compound	case	theory	remark	result
amorphous In-Ga-O with In:Ga = 2:1	O atom (neighbours In at 2.08 Å (which has 5 O), In at 2.10 Å (6 O), In at 2.24 Å (6 O); 2.49 Å from the defect) at an O vacancy (charge 0; the missing O was bonded to 4 In; nearest metals In at 1.9 Å, In at 2.1 Å, In at 2.2 Å, In at 2.6 Å and In at 3.6 Å), 1 eV broadening, energy scale calibrated to ZnO's measured peak	LAK with a full core hole on r²SCAN geometries	not checked against measurements; a learned potential made the glass; it may ionize in a larger cell	σ_peak (O K-edge absorption, 1st of 3 peaks) 1.19 Mb; O K-edge absorption cross section at the 2nd of 3 peaks 0.57 Mb; σ_peak (O K-edge XAS, peak 3 of 3) 0.57 Mb
gaseous PH2(NCO)	name: (isocyanato)phosphine	G0W0@ωB97X-D3(BJ)//ωB97X-D3(BJ)	-	binding energy of the occupied level numbered 7 from the HOMO, degenerate sets counted once 16.9 eV; binding energy of the occupied level numbered 8 from the HOMO, degenerate sets counted once 17.8 eV